Computed values

We ran LAK on r²SCAN geometries on GaN (space group P6_3mc) doped with 6.1×10²⁰ cm⁻³ of Ge replacing 1.39% of the N atoms (periodic array of neutral dopants, at the undoped r2SCAN lattice, no spin-orbit coupling) (remark: not checked against measurements) and found that its computed mean energy of the second-lowest minority-spin impurity band in the gap (above the valence band edge) is 1.24 eV, its computed bottom of the second-lowest minority-spin impurity band in the gap (above the valence band edge) is 1.17 eV, its computed top of the second-lowest minority-spin impurity band in the gap (above the valence band edge) is 1.31 eV, its filling of the second-lowest minority-spin impurity band in the gap is 50 %, its share on Ge of the second-lowest minority-spin impurity band in the gap is 31 % and its projection of the second-lowest minority-spin in-gap impurity band onto the atoms adjacent to Ge is 26 %.
We ran B3LYP-D4/C-PCM with no outer waters on [Fe(CN)(H2O)5]+ in aqueous media (octahedral, quintet, ligand bound by 1 C; ligand, in any protonation state: cyanide) and found that its length of the iron–carbon bond to the ligand is 2.118 Å, its shortest Fe–O(aqua) bond length is 2.175 Å and its longest Fe–OH2 bond length is 2.204 Å.
When the band of the Hf-F stretch of F bonded to two Hf (mixed with the skeletal bend at Hf bonded to four F and three O; 2 modes per cell) on amorphous HfO2 with a surface fluorine concentration of 6.7 at./nm² (1.2 nm² cell) is calculated with r²SCAN+rVV10 (remark: one small patch, and a learned potential made the glass; less sure, as it couples to atoms that were held), the portion of the band attributable to the stated motion is 53 %.
We ran DLPNO-CCSD(T)/CBS//B3LYP-D4 plus ωB97M-V/SMD solvation on neutral Si–O bond hydrolysis in SiF3–OSi(OH)3 (SiO2 cluster model) in water (3 further explicit waters, in pure water, associative path) (remark: this method missed its lab check; in ωB97M-V/SMD it lies below a neighboring minimum, so is no barrier from that side) and found that its ΔG(separated reactants → TS2) at 25 °C (H transfer) is 19.6 kJ mol⁻¹.
We ran LAK on r²SCAN geometries on an O atom (bonded to 2 In and 1 Ga; 2.57 Å from the defect) at an O vacancy holding two H (charge 0; as two H on metals; the missing O was bonded to 1 In and 2 Ga; nearest metals Ga at 1.8 Å, In at 2.1 Å, Ga at 2.5 Å, Zn at 3.3 Å and Ga at 3.4 Å) in amorphous phase of In-Ga-Zn-O with 2:3:1 cation stoichiometry (remark: such values missed their lab check; a learned potential made the glass) and found that its ¹⁷O C_Q is 4.65 MHz.
We ran transition-state theory on RPBE with r²SCAN+rVV10's prefactor on a lone Ru atom adsorbed on Mo(110) with both in-plane lattice constants expanded by 3% (remark: not checked against measurements) and found that its hopping rate per path in the easiest direction at 25 °C is 17 s⁻¹, its hopping rate per path in the easiest direction at 100 °C is 2800 s⁻¹, its hopping rate per path in the easiest direction at 250 °C is 910000 s⁻¹ and its hopping rate per path in the easiest direction at 400 °C is 2.3e+07 s⁻¹.
When Rh6Sn5B2 [P-62m] (r2SCAN structure) is calculated with PBEsol + Boltzmann transport with a constant mean free path (remark: the same calculation in r2SCAN missed its lab check), the apparent carrier density 1/(e·abs(⟨RH⟩)) at 295 K is 3.84 ×10²² cm⁻³ and the Hall mobility per nanometre of carrier mean free path (T = 295 K) is 0.699 cm²/(V s).
When the reaction [C7H5O]* + HfCp(NMe2)3 → NMe2* + [C7H5O]Hf(C5H5)(NMe2)2* (HfCp(NMe2)3 = (cyclopentadienyl)tris(dimethylamido)hafnium) at a full inhibitor layer of benzaldehyde (bound by benzaldehyde → C7H5O* + ½ H2; 2.0 per nm²) on bare (110) face of tungsten (1.48 nm² cell, gas at 10 Pa) is calculated with transition-state theory on optB88-vdW//r²SCAN+rVV10 (remark: not checked against measurements; with estimated vibrations), the common logarithm of the forward reaction rate coefficient (per second, from the adsorbed state) at 250 °C is -7.6.
When the aqueous conversion of [HfCl3(OH)(H2O)2] (octahedral, singlet) to [HfCl3(OH)(H2O)3] (pentagonal bipyramidal, singlet) (balanced by liquid water) is calculated with r²SCAN-D4/SMD//B3LYP-D4 with no outer waters (remark: not checked against measurements), the ΔG° at 25 °C is 12.9 kJ mol⁻¹.
When SiN(CH3)2* -> N(CH3)2* + Si* on TaSi2(10-12) with Si termination is calculated with RPBE//rev-vdW-DF2, the activation energy from the adsorbed reactant is 0.96 eV.
We ran DD-r²SCAN on interstitial lithium in low quartz (SiO2) (net spin 0 μB at charge +1 and 1 μB at charge 0) (remark: one charge is never the lowest (negative U); such values missed their lab check) and found that its vertical photoionization energy for electron emission from charge state 0 is 4.64 eV and its vertical PL energy, valence band hole captured by the defect at q = 0 is 5.94 eV.
When the gas-phase dissociative electron attachment e⁻ + TaF3(OH) → TaF3⁻ + OH is calculated with B2GP-PLYP-D3(BJ)//ωB97X-D3(BJ) (remark: not checked against measurements), the thermochemical threshold at 0 K is 4.01 eV.